Calculated properties

Calculations on a Sn atom (in Cl3H2HfO3Sn; bonded to 3 O, and to 2 O of the surface) of the adsorbed product of the step Sn-O-H* + HfCl4 → Sn-O-HfCl3* + HCl (earlier: SnCl4 binds at O-H and loses Cl as HCl, then H2O replaces the grafted group's Cl with OH, releasing HCl (three times)) on (101)-oriented α-cristobalite SiO2 with a single-silanol surface concentration of 4.9 × 10¹⁴ cm⁻² (coverage = 0.61/nm2) with r2SCAN ΔSCF on r2SCAN+rVV10 geometries (remark: its lab check passed, but had no case like this; its calibration, in a metal, may not carry over; the product may have lower forms) yield a Sn 3d5/2 binding energy (referenced to the vacuum level of the adsorbate-free surface, calibrated to one measured line) of 493.80 eV.

With HSE06 on r2SCAN+rVV10 geometries, we obtain for cerium-doped tetragonal-phase HfO2 (P42/nmc), doping level 6.25% of cation sites (epitaxially strained to the (001) plane of the polar phase at -1% biaxial strain, in its own lowest-energy orientation, single Hf30Ce2O64 SQS) (remark: not checked against measurements) a highest occupied state relative to that of the polar Pca2_1 film (anion alignment) of -0.18 eV and a conduction band minimum relative to that of the polar Pca21 film (aligned at the anions) of 0.02 eV.

Calculations on ScCl_ad on the Al3Sc(111) facet terminated by both Al and Sc and already bearing N adatoms at an areal density of 12.1 nm⁻² (slab area 1.16 × 10⁻¹⁴ cm² per cell) with rev-vdW-DF2 (remark: the surface itself rearranges; the layer has a lower arrangement that the search missed; may include a further rebuilding of the surface) yield a work-function difference between the surface with and without the adsorbate of -0.29 eV and a highest-frequency harmonic mode of the adsorbate of 374 cm⁻¹.

With one-shot HSE06 on r2SCAN+rVV10 orbitals and geometries, we obtain for a vacuum-separated ZrO2 (011) slab containing 8 cation planes and constructed from the non-centrosymmetric orthorhombic structure (space group Pca2_1) (polar along c, 1×2 lateral cell, O²⁻ excess on the positive face and equal deficit on the negative face, each 1 per 76 Å²) (remark: not checked against measurements; the k-mesh can miss a band edge) an electron affinity from the bulk CBM at the positive polar surface of 1.42 eV and a bulk-referenced electron affinity (negative polarization face) of 1.65 eV.

With CCSD(T)//ωB97X-D3(BJ), we obtain for the gas-phase ion-pair formation e⁻ + InH2(NH2) → InH2⁺ + NH2⁻ + e⁻ (remark: not checked against measurements) a reaction threshold energy from thermochemistry at 0 K of 9.27 eV.

Calculations on CH3CHC(C)O(a) → CH2CHC(C)O(a) + H(a) on the Mo(321) facet with optB88-vdW//rev-vdW-DF2 (remark: not checked against measurements) yield a Δ_rE for separately adsorbed species of -0.71 eV.

Calculations on the breaking of the Ge-Si bond in a cluster model of SiGe, Ge(OH)3-SiH3, on reaction with OH⁻ in the aqueous phase (1 M etchant, 3 more waters treated explicitly, associative channel) with DLPNO-CCSD(T)/CBS//B3LYP-D4 plus ωB97M-V/SMD solvation (remark: this method missed its lab check; the change with temperature is unreliable; ωB97M-V's barriers for Ge and SiGe are far above those from measured etch rates) yield a per-bond log10 TST rate (rate in s⁻¹) for 1 M etchant at T = 80 °C of -1.6.

Calculations on an adlayer of Cp on Si-terminated tetragonal WSi2(112) (slab area 1.24 × 10⁻¹⁴ cm² per cell) with rev-vdW-DF2 (remark: not checked against measurements) yield an average formation energy per adsorbate at a coverage of 0.8 nm⁻², relative to gas-phase CH4 and H2 of 4.79 eV, an average formation energy per adsorbate at a coverage of 1.6 nm⁻², relative to gas-phase CH4 and H2 of 4.91 eV, an average formation energy per adsorbate at a coverage of 2.4 nm⁻², relative to gas-phase CH4 and H2 of 4.98 eV, an average formation energy per adsorbate at a coverage of 3.2 nm⁻², relative to gas-phase CH4 and H2 of 5.03 eV, an average formation energy per adsorbate at a coverage of 4.0 nm⁻², relative to gas-phase CH4 and H2 of 5.15 eV and an average formation energy per adsorbate at a coverage of 4.8 nm⁻², relative to gas-phase CH4 and H2 of 5.40 eV.

Calculations on Cr at the Σ7 symmetric tilt grain boundary with [0001] tilt axis and (21-30) boundary plane in hcp Ru (one impurity atom per 0.61 nm²) with RPBE (remark: only its sign in r2SCAN was checked against measurements; the host has moments that may be an artifact) yield a ΔW_sep per solute atom (Rice-Wang), as-cleaved solute site, negative for embrittlement of -0.10 eV.

With harmonic transition-state theory on r2SCAN+rVV10//rev-vdW-DF2, we obtain for WF5(a) → WF4(a) + F(a) on the W(110) facet (remark: the same calculation in rev-vdW-DF2 missed its lab check on barriers; the saddle is mainly another motion than the bond's breaking) a 200 °C forward rate constant, log10(k/s⁻¹) of 9.3, a 300 °C forward rate constant, log10(k/s⁻¹) of 9.9, a 400 °C forward rate constant, log10(k/s⁻¹) of 10.2 and a common logarithm of the rate constant of the back reaction in s⁻¹ per site, at 300 °C and unit coverages of 4.5.

Calculations on a single Ir adatom at an A-type step on Ir(111) with 50% Si in the edge row, at every other site with DFT-PBEsol (remark: the same calculation in r2SCAN+rVV10 missed its lab check on barriers; the added element's arrangement is assumed) yield an activation energy for adatom hopping along the foot of the step of 1.320 eV, an interlayer hopping barrier E_a, upper step edge → lower terrace of 0.181 eV and a step-descent barrier by exchange, from the upper step edge of 0.039 eV.

With DFT (LDA), we obtain for AbA-BcB-CbC-stacked 3-layer MoSe2 (stacking sequence read from the bottom up, capital letters denote anions) (remark: not checked against measurements) an in-plane lattice parameter a constrained to the monolayer value of 3.244 Å, an electrostatic potential jump from the vacuum below to the vacuum above of -69.0 mV and an OOP 2D polarization (positive when pointing up) of -0.611 pC/m.

Calculations on an O atom (neighbours Zn at 2.04 Å (which has 5 O), In at 2.08 Å (5 O), In at 2.09 Å (6 O)) in amorphous phase of In-Ga-Zn-O with 10:1:1 cation stoichiometry (defect-free, quenched sample 3, rearranged to a lower-energy structure, broadened by 1 eV, energy axis aligned to the experimental ZnO peak) with r2SCAN with half a core hole (remark: such values missed their lab check; a learned potential made the glass) yield an O K-edge absorption onset at a cross section of 0.25 Mb of 530.74 eV, a spectral centroid E_c of the oxygen K-edge absorption in the range 528 to 548 eV of 538.35 eV, a 1st peak energy in O K-XANES (of 4 peaks) of 532.4 eV, a position of the 2nd of 4 oxygen K-edge absorption peaks of 535.9 eV, an O K-edge XAS peak energy E_peak (3rd of 4) of 538.7 eV and an energy of the 4th of 4 peaks in the oxygen K-edge X-ray absorption spectrum of 541.0 eV.

With rev-vdW-DF2, we obtain for the reaction CH2CHCCH2* → CH2CHCCH* + H* on Rh(211) (remark: not checked against measurements) a Δ_rE for separately adsorbed species of -0.50 eV.

Calculations on the gas-phase reaction MoH2Cp2 + Si(O)(OSiH3)2 → MoH(OSiH(OSiH3)2)Cp2 (second reactant: a molecular model of a silanone, which is an Si=O; surface modeled: silica) with PBE0-D3(BJ)//ωB97X-D3(BJ) (remark: not checked against measurements) yield a reaction enthalpy ΔH_r (298 K) of -201.4 kJ mol⁻¹.

Calculations on cleavage along the (110) plane of cubic aluminium arsenide (space group F-43m, No. 216) (aluminum and arsenic in the top layer of each fracture surface, split between planes spaced 2.01 Å apart) with HSE06 on r2SCAN geometries (remark: not checked against measurements) yield a Griffith work of fracture after relaxation in a 1×1 in-plane cell (both fracture surfaces together) of 1.624 J/m^2.

With DFT (r2SCAN), we obtain for nitrogen at an interstitial site in monoclinic hafnium(IV) oxide (space group P2_1/c, No. 14) (charge +2, C1 symmetry, atom: the defect's N, with 2 O and 4 Hf as neighbours) an Einstein frequency along the stiffest axis (all other atoms fixed) of 902 cm⁻¹, a ν̃_E (intermediate-stiffness axis, all other atoms fixed) of 753 cm⁻¹ and a lowest vibrational wavenumber from the single-atom partial Hessian (all other atoms frozen) of 299 cm⁻¹.

Calculations on randomly located aluminum vacancy defects (V_Al) in cubic ruthenium monoaluminide (space group Pm-3m, No. 221) (24% of Al sites, equivalent to 11.8 per 100 total lattice sites) with DFT-PBEsol yield a theoretical density of 8.14 g/cm³ and a volumetric strain with respect to the ideal crystal with an equal number of sites (error bar of at least 0.5 percentage points) of -5.9 %.

Calculations on a 4-atom rhodium nucleus on the clean ZrN(100) surface (energetically preferred flat adsorption geometry) with r2SCAN+rVV10 yield a shortest Rh-Rh bond length in the cluster of 2.94 Å, a distance to the nearest surface N atom of 1.97 Å, a sum of the Bader charges of the cluster atoms of -2.31 e, a total Hirshfeld spin moment of the cluster of 0.6 μ_B and an adhesion energy from a single-point free-cluster reference at the supported geometry (positive if bound) of 14.48 eV.

Calculations on the reaction SnCl4 → SnCl3* + Cl* (opening one of the surface's Si-Si bonds) on Si(100)-(2×1), with one Cl on each dimer atom (1.18 nm² cell) with HSE06-D3(BJ)//r2SCAN+rVV10 (remark: not checked against measurements) yield an adsorbed-product state energy with respect to the isolated reactants of 1.17 eV.

With DFT (r2SCAN), we obtain for polar orthorhombic (Pca21) HfO2 with Eu on 6.25% of the cation sites and compensating vacancies on 1.56% of the O sites (stress-free, one quasi-random Hf30Eu2O63 cell) an average low-frequency dielectric constant at constant strain of 22.0, an ε_11^S (static, a = long axis) of 19.4, a strain-clamped static dielectric constant ε_bb of 23.5 and a κ along the polar axis c (static, fixed strain) of 23.2.

With PBEsol + transition-state theory with r2SCAN vibrations, we obtain for the Y vacancy on Al/Y-terminated D019 Al3Y(10-10) (ideal bulk truncation, energetically most favorable termination) (remark: the same calculation in r2SCAN missed its lab check on pure metals' adatoms; a lower path may exist) a log10 of the defect diffusivity along [001] in cm²/s at 300 °C of -20.3, a log10 of the mass-transfer surface diffusivity δ_s·D_s in cm^3/s along [001] at 100 °C, stoichiometric composition of -49.4, a log10 of the mass-transfer surface diffusivity δ_s·D_s in cm^3/s along [001] at 300 °C, stoichiometric composition of -34.7 and a log10 of the mass-transfer surface diffusivity δ_s·D_s in cm^3/s along [001] at 400 °C, stoichiometric composition of -30.7.

With PBE0-D3(BJ)//ωB97X-D3(BJ), we obtain for gaseous AlH3(OH2) (name: aquatrihydridoaluminium) (remark: not checked against measurements; the ion is at best metastable; a dipole-bound anion wouldn't show in this basis) an adiabatic electron affinity EA_ad (anion fragments into a weakly bound complex) of 0.15 eV.

Calculations on hydrolytic silicon–silicon bond rupture facilitated by ethane-1,2-diamine in a Si(OH)3-SiH3 cluster representing silicon in aqueous medium (plus 3 explicit H2O, etchant conc. 1 M, proceeding associatively on a path other than the lowest found) with r2SCAN-D4/SMD//B3LYP-D4 (remark: this method missed its lab check) yield an effective activation Gibbs energy at 25 °C (maximum rise above the lowest preceding minimum, reactants included) of 54.0 kJ mol⁻¹.

With r2SCAN+rVV10, we obtain for polar Pca2₁ HfO2 containing Ca on 3.12% of cation sites together with compensating O-site vacancies on 1.56% of O sites ((111) growth plane, -1% biaxial strain, disorder represented by a single quasi-random Hf31CaO63 supercell) a V per cation of 32.91 Å^3, an avg. polar displacement of anions vs. ideal fluorite lattice sites of 0.283 Å and an average biaxial film stress σ_f (compressive negative) of -3.9 GPa.

With DFT (LDA), we obtain for Ruddlesden-Popper Sr3Zr2O7 ((001) film at 0% biaxial strain, space group Cmc21, the ideal Ruddlesden-Popper cell's axes a ≤ b) (remark: not checked against measurements) a lattice parameter along the a axis of 4.068 Å, a b of 4.068 Å, a cell length c of 20.582 Å, a cell volume per formula unit of 170.28 Å^3 and a mean octahedron–anion–octahedron bond angle of 155.8 deg.

Calculations on the reaction CNH2* → CNH* + H* on Si-terminated PtSi(011) (axes b < a < c) with r2SCAN+rVV10//rev-vdW-DF2 (remark: the same calculation in rev-vdW-DF2 missed its lab check; the surface itself rearranges) yield an E_a from the adsorbed reactant of 1.01 eV.

Calculations on a Ga atom (bonded to 4 O; 3.93 Å from the defect) at an O vacancy holding two H (charge 0; as two H on metals; the missing O was bonded to 2 In and 1 Zn; nearest metals In at 2.1 Å, In at 2.5 Å, Zn at 2.5 Å, Zn at 2.6 Å and Zn at 3.7 Å) in low-density amorphous InGaZnO4 (4.75 g/cm³) with DFT (r2SCAN) (remark: such values missed their lab check; a learned potential made the glass) yield a ⁷¹Ga quadrupole coupling C_Q (eQV_zz/h) of -17.2 MHz and an EFG tensor asymmetry of 0.84.

Calculations on an arsenic substitutional on indium in indium monophosphide with DD-RSH-CAM yield an ε(2+/+) − E_v of 0.67 eV, an E_c − ε(2+/+) of 0.78 eV, an ε(+/0) − E_v of 0.97 eV and a donor ionization energy (+/0) of 0.48 eV.

With a collision-limit estimate on ωB97M(2)//PBE0-D3(BJ), we obtain for the gas-phase reaction SiCpMe3 → SiCpMe2 + Me (remark: not checked against measurements) a log10 of an upper bound on the high-pressure rate constant in s⁻¹ at 200 °C of -24.4, a log10 of an upper bound on the high-pressure rate constant in s⁻¹ at 300 °C of -16.9 and a log10 of an upper bound on the high-pressure rate constant in s⁻¹ at 400 °C of -11.6.

Calculations on Sn-doped polar orthorhombic Hf0.5Zr0.5O2 (Pca2₁) with Sn on 6.25% of cation sites ((001)-oriented film, ε = +2% (biaxial), one Hf15Zr15Sn2O64 special quasirandom structure, monodomain, x1 along the long cell axis, x3 along P referenced to fluorite) with r2SCAN+rVV10 yield an e33 (clamped-ion) of 0.56 C m⁻², an ionic contribution to the piezoelectric coefficient e33 of -2.98 C m⁻² and a clamped-ion elastic stiffness constant c33 of 420 GPa.

With harmonic transition-state theory on RPBE//rev-vdW-DF2, we obtain for the reaction AlHI2* → AlHI* + I* on Al-terminated γ-TiAl(110) a 200 °C forward rate constant, log10(k/s⁻¹) of 10.0, a 300 °C forward rate constant, log10(k/s⁻¹) of 10.4, a 400 °C forward rate constant, log10(k/s⁻¹) of 10.7, a common logarithm of the rate constant of the back reaction in s⁻¹ per site, at 300 °C and unit coverages of 11.6 and a log10 of the probability of reaction per surface impingement from the gas at 300 °C of 0.0.